First-principles data

PBEsol+D3 run on rhombohedral PbLa2SrO6 in R-3 finished: computed minimum direct energy gap = 2.683 eV
HSEsol run on monoclinic ordered Mg0.5Cd0.5Se0.75Te0.25 in C2 finished: computed minimum direct energy gap = 2.215 eV
HSE06 hybrid DFT run on cubic Ag15P4S16Cl3 in I-43d, +1.5% biaxial strain parallel to (110) finished: computed minimum direct energy gap = 2.517 eV, elastic strain energy = 1.757 meV/atom, mean in-plane stress σ∥ (positive = tensile) = 0.836 GPa
B3LYP run on monoclinic RuAsSe in P21, +3% biaxial strain parallel to (001) finished: computed minimum direct energy gap = 2.256 eV
HSE06 hybrid DFT run on rhombohedral GaIn6As7 in R3, fixed In6GaP7 cell finished: computed minimum direct energy gap = 1.147 eV
HSE06 hybrid DFT run on Cu2MoSe4 in I-42m, +1.2% shear strain between [100] and [001] finished: computed minimum direct energy gap = 1.809 eV, median energy of optical transitions = 4.184 eV
r2SCAN meta-GGA run on Si2CP4 in Aea2, +1.8% shear strain between [010] and [100] finished: computed minimum direct energy gap = 0.837 eV
AM05 run on triclinic BiPbAsSe5 in P-1 finished: computed minimum direct energy gap = 0.883 eV